Simulation summary

| Formula | Space group | Functional | Calculated band gap [eV] |
|---|---|---|---|
| PtTeO3 | #11 | HSE06 | 2.36 |
| LuAsO4 | #125 | HSE06 | 5.21 |